| Crystal | Space group | System | Method | Remark | Result |
|---|---|---|---|---|---|
| Rh | Fm-3m, cubic | hop of a single Sn impurity into an adjacent Rh vacancy, 2.69 Å jump with fractional vector 0, 0.5, 0.5 | PBEsol | not checked against measurements | forward hop barrier 0.81 eV |
| cleavage of the Ge–O bond by aqueous OH⁻ in the Ge(OH)3-OGeH3 cluster model of GeO2 | - | 3 further explicit waters, etchant at 1 mol/L, associative path | ωB97M-V/C-PCM//B3LYP-D4 | this method missed its lab check; the change with temperature is unreliable | log₁₀(k_TST/s⁻¹) per bond (80 °C, [etchant] = 1 M) 7.5 |
| Si | - | substitutional Sb atom neighboring an interstitial Cl atom, net spin 1 μB at charge +1 and 0 μB at charge 0, in a metastable form at charge +1 | HISS | it has rearranged away from the named sites; one charge is never the lowest (negative U); the pair isn't bound at some charges; such values missed their lab check | E(q = +1, R_eq of q = 0) − E(q = +1, R_eq of q = +1) 0.18 eV; E(q = 0, R_eq of q = +1) − E(q = 0, R_eq of q = 0) 0.19 eV |
| uncovered (0001) face of ruthenium | - | C atom (in C6H18N3Si; bonded to 3 H and N; C-N 1.48 Å; one of 5 alike) of reacted SiH(NMe2)3 (split into C6H18N3Si (on Ru) and H (on Ru)), coverage 0.99 per nm² | RPBE ΔSCF on r2SCAN+rVV10 geometries | not checked against measurements; other products may be lower | C 1s XPS chemical shift vs. gas-phase SiH[N(CH3)2]3 (C bonded to 3 H and N) after adding the surface's pre-adsorption work function -0.78 eV |
| amorphous HfO2 with 6.7 OH per nm² | - | reaction HfCl4 → HfCl3* + Cl* at a full inhibitor layer of aniline (bound by aniline + OH* → C6H6N* + H2O; 4.2 per nm²), 1.19 nm² cell | HSE06-D3(BJ)//r2SCAN+rVV10 | not checked against measurements; one patch of a glass that a learned potential made; other bonds change too | ΔE_rxn (separated reactants → adsorbed products) 0.70 eV |
| gaseous SeH(NH2)⁻ | - | doublet, in loosely held pieces, anion of: amidohydridoselenium | ωB97X-D3(BJ) | - | zero-point vibrational energy (ZPVE) 0.723 eV; lowest harmonic wavenumber ν̃_min 71 cm^-1; ω_max (harmonic) 3438 cm^-1 |
| gas-phase ion-pair formation e⁻ + SiMe2(OSiMe3)2 → (CH3)3SiOSi(CH3)OSi(CH3)3⁺ + CH3⁻ + e⁻ | - | parent molecule: octamethyltrisiloxane | B2GP-PLYP-D3(BJ)//ωB97X-D3(BJ) | not checked against measurements | thermodynamic energy threshold E_thr at 0 K 9.49 eV |
| solid In2O3 | Ia-3 | etch reaction 1/2 In2O3(s) + 3 H(Me2amd)(g) → In(Me2amd)3(g) + 1.5 H2O(g) (Me2amd = N,N'-dimethylacetamidinate) | r2SCAN+rVV10 | - | ΔE_overall per atom removed 1.19 eV |
| a shorted capacitor of tetragonal (P4mm) PbZr0.5Ti0.5O3 (001) between SrO-ended SrIrO3(001) electrodes | - | 17 cation planes thick, ending in (Zr,Ti)O2, ordered alloy, cubic perovskite SrIrO3 strained to fit the film, abrupt single-domain model | PBEsol on r2SCAN+rVV10 geometries | the same calculation in r2SCAN+rVV10 missed its lab check; sensitive to spin; a band edge is near the Fermi level in r2SCAN+rVV10, so carriers may spill into the film; includes any change in the interface's bonding | n-type SBH difference between polarization states (away from minus toward the electrode) 1.92 eV |
| bare (100) surface of TiN | - | ordered monolayer of the amine C12H27N (R-NH2 → RNH2*, R = dodecyl), 3.2 molecules per nm², 2 per cell | r2SCAN+rVV10 on rev-vdW-DF2 geometries | this kind of calculation missed its lab check; such changes were mostly too negative | change in work function after coating (Δφ) -1.59 eV |
| N_Mo defect at a depth of 2.3 Å in Mo/Si-terminated tetragonal MoSi2(110) | - | N relaxes off the site | rev-vdW-DF2 | this method missed its lab check on pure metals; metastable, as the impurity lies over 1 eV lower away from the site | ΔE_sub (N from NH3(g) − 3/2 H2(g), Mo to Mo(s)) 4.77 eV; energy of segregation from the corresponding site 4.6 Å deep to this site (negative if favorable) -0.09 eV |
| H-covered GaN(0001), with one Mg atom in the nearest like top site that isn't bonded to the site | - | reaction H* + H* → H2(g) (recombinative desorption) at two neighbouring top atoms (Ga-H and Ga-H), H on three top atoms in four, 1.05 nm² cell | r2SCAN+rVV10 | other bonds change too; the surface rearranged as it relaxed | zero-point vibrational energy (ZPVE) correction to the reaction energy for forming the separated products -0.12 eV |
| graphite(0001) | - | one impact of a neutral 5 eV Ar atom, incident at 60° from the normal, on a line that passes 1.62 Å from C at the top and 0.99 Å from C at the top, slab at 0 K, depths below the host's highest atom, negative above it | r2SCAN molecular dynamics | the total energy wasn't well conserved; one trajectory, not a mean | ΔE_pot(t = 88.4 fs) 0.90 eV; ΔE_pot(t = 104 fs) 0.74 eV; ΔE_pot(t = 119.6 fs) 0.63 eV; ΔE_pot(t = 150.7 fs) 0.65 eV; ΔE_pot(t = 166.3 fs) 0.42 eV; ΔE_pot(t = 207.9 fs) 0.10 eV |
| bare C54-TiSi2(001) | - | C atom (bonded to H, 2 C and Ru, and to Ti of the surface; C-C 1.44 Å, C-Ru 2.22 Å, C-surface Ti 2.52 Å) of intact adsorbed RuCp2, coverage 0.64 per nm² | r2SCAN ΔSCF on r2SCAN+rVV10 geometries | its lab check passed, but had no case like this; the thin slab distorts; the surface is metastable, as it has a lower form; partly dissociated, with a bond stretched by over 18% | E_B(C 1s) (E_F = 0, calibrated to one experimental line) 285.15 eV |
| OH-terminated amorphous InGaZnO4 (6.9 OH nm⁻²) | - | surface Ga atom (bonded to 3 O, and to O of the adsorbate; 1.2 Å below the adsorbate-free surface's top heavy atom) beside intact adsorbed Si(OEt)4, coverage 0.86 per nm² | r2SCAN ΔSCF on r2SCAN+rVV10 geometries | its lab check passed, but had no case like this; one small patch, and a learned potential made the glass; the surface is metastable, as it has a lower form; partly dissociated, with a bond stretched by over 18%; its calibration, in a metal, may not carry over; a bond of the surface opens | E_B(Ga 2p3/2) (adsorbate-free surface E_vac = 0, calibrated to one experimental line) 1122.23 eV |
| antipolar orthorhombic (Pbca) Hf0.5Zr0.5O2 with Ge on 6.25% of the cation sites | - | clamped to the polar phase's (111) plane at 0% biaxial strain, in its own lowest orientation, one quasi-random Hf15Zr15Ge2O64 cell | r2SCAN+rVV10 | - | effective coordination number (ECN) of O 3.4; average length of bonds to O 2.126 Å |